Computed values

hexagonal RbPF6 (rubidium hexafluorophosphate) (space group P63mc) / r2SCAN / magnetization M: 0.0 Bohr magnetons per atom
monoclinic TlScP2S7 (space group C2) / r2SCAN+rVV10 / magnetization M: 0.0 Bohr magnetons per atom
orthorhombic Li2MnS2 (space group Fdd2) / r2SCAN / largest local moment: 4.13 μB / saturation magnetic polarisation Js: 0.00 T / energy gain of the FM state over the most stable alternative spin configuration: -116 meV per magnetic atom
cubic Ag2Te (disilver telluride) (space group Pn-3m), no spin / r2SCAN+rVV10 / density ρ: 5.31 g cm⁻³ / energy of cohesion: 2.73 eV per atom [observed: Ag2Te (P21/c): cohesive energy 2.82 eV per atom (heats of formation); Ag2Te (hessite, III, monoclinic, P21/c): density 8.405 g/cm³ (298 K, X-ray density)]
rhombohedral KBiTe2 (space group R-3m) / HSE06 / E_form: -0.7 eV per atom
orthorhombic K3CoO2(O2) (space group Pmma) / HSE06 / calculated bandgap: 0.5 eV
monoclinic CoNbO4 (space group C2/m) / r2SCAN+U / density ρ: 5.08 g cm⁻³
monoclinic BaZrSiO5 (space group C2/c) / r2SCAN / magnetization M: 0.0 Bohr magnetons per atom
hexagonal GST147 / HSE06 / calculated bandgap: 0.4 eV [observed: GeSb4Te7 (amorphous): optical gap 0.5 eV (film, optical transmission)]
orthorhombic Gd3LuS6 (space group Pmma) / r2SCAN+rVV10 / calculated bandgap: 0.9 eV
monoclinic NbI2Br2 (space group Cm) / r2SCAN+rVV10 / density ρ: 5.14 g cm⁻³ / energy relative to competing phases: 30 meV atom⁻¹ / energy of cohesion: 3.33 eV per atom
tetragonal NaFe2Ge2 (space group I4/mmm) / PBE / average volume per atom: 16 Å³ per atom